Within rVV10, InGa3Te3Se (P3m1) is found to have a G_VRH of 13.97 GPa, a Young's modulus (Voigt–Reuss–Hill average) of 35.56 GPa, an elastic constant C11 of 63.03 GPa, an elastic constant C12 of 18.04 GPa, an elastic constant C13 of 11.67 GPa and an elastic constant C33 of 35.88 GPa.

Within rVV10, PbSnSe2 (P4/mmm) is found to have a lowest q = 0 optical phonon frequency ν_opt (minus sign if imaginary) of -45.93 cm⁻¹.

InAlSe2 (C2/m) was studied in PET-OMAD-S (machine-learned potential), where its bulk modulus equals 22 GPa.

MnFePt2 (I-4m2) was studied in AM05, where its computed Eg equals 0.0 eV.

Within DFT-PBEsol, wolframite-type ScTaO4 (P2/c) (-0.75% biaxial strain in the (010) plane) is found to have a lowest q = 0 optical phonon frequency ν_opt (minus sign if imaginary) of 113.8 cm⁻¹.

Within DFT-r2SCAN, V2CuRuNi2Ga2 (C222, #21) is found to have a volume of 12 A^3/atom.

VIr2Zn (P4/mmm, #123) (-2% biaxial strain in the (001) plane) was studied in AM05, where its volume equals 13 A^3/atom.

Within AM05, NaLiCdO2 (P3m1, #156) (+1.5% biaxial strain in the (11-20) plane) is found to have a volume of 13 A^3/atom.